First-principles data

Within MACE-MPA-0 (machine-learned potential), CuAu7 in Fm-3m is found to have a shear modulus (Hill average) of 22.22 GPa, a Young's modulus (Hill average) of 63.13 GPa, an elastic constant C11 of 151.2 GPa, an elastic constant C12 of 123.5 GPa, an elastic constant C44 of 30.48 GPa and a Poisson's ratio (Hill average) of 0.421.

MgCdSn$_2$O$_6$ in R3 was studied in SevenNet-l3i5+D3(BJ) (machine-learned potential), where its shear modulus (Hill average) equals 58.22 GPa, its Young's modulus (Hill average) equals 153.3 GPa, its elastic constant C11 equals 262.1 GPa, its elastic constant C12 equals 128.9 GPa, its elastic constant C13 equals 82.26 GPa and its elastic constant C33 equals 181.6 GPa.